Simulation summary

Compound; Symmetry; Theory; Remark; Result
Sn3La5; P63/mcm; r²SCAN; -; "electrons per atom (filled shells, La 5d) 2.0; band centre from the Fermi level (filled shells, La 5d) -1.43 eV; electrons per atom (filled shells, La 4f) 0.1; band centre from the Fermi level (filled shells, La 4f) -1.08 eV; electrons per atom (filled shells, Sn 5s) 1.4; band centre from the Fermi level (filled shells, Sn 5s) -6.86 eV"
Ac2CeTl3Te6; C2/m; r2SCAN+rVV10; -; site moments (Ce) 1.05 μB
NpPbCsTe3; P21/m; r2SCAN+rVV10; -; magnetisation 0.18 T
In2AgLiS4; I-4; r²SCAN; -; theoretical band gap 1.8 eV
V2CrTe6; C2/m; r2SCAN+rVV10; -; "electrons per atom (filled shells, V 3d) 3.9; band centre from the Fermi level (filled shells, V 3d) -1.74 eV; electrons per atom (filled shells, Cr 3d) 5.0; band centre from the Fermi level (filled shells, Cr 3d) -1.80 eV; electrons per atom (filled shells, Te 5s) 1.9; band centre from the Fermi level (filled shells, Te 5s) -10.98 eV"
BiAu4Ba; F-43m; r²SCAN; -; "mean Bader charge (Ba) 1.31 e; mean Bader charge (Au) -0.35 e; mean Bader charge (Bi) 0.08 e"
Ni2ScY2; C2/m; r²SCAN; -; volume 21 Å³/atom
BiCa4AsO; I4mm; r2SCAN shifted to the HSE06 gap; -; "refractive index at long wavelengths 2.74; electronic permittivity 7.52; refractive index at 589 nm 3.25; birefringence at long wavelengths 0.062; birefringence at 589 nm 0.284; onset of direct absorption at 1 per μm 1.94 eV"
In3Au3CuPd2; P-62m; r²SCAN; -; "quadrupole coupling size (In) 128 MHz; highest NQR line (In) 20.7 MHz"
VBaOF5; Pbcm; r²SCAN; -; theoretical band gap 3.3 eV
InPd7; Fm-3m; r²SCAN; metallic, and in good metals electrons carry most of the heat; "electronic thermal conductivity by Wiedemann Franz at 300 K 46 W/(m K); bulk over shear modulus 3.86; longitudinal sound speed 4.49 km/s; transverse sound speed 1.97 km/s; mean sound speed 2.23 km/s; Debye temperature 266 K; minimum lattice thermal conductivity 0.76 W/(m K)"
Y3SeO7; C2221; r²SCAN; -; density 5.33 g/cm³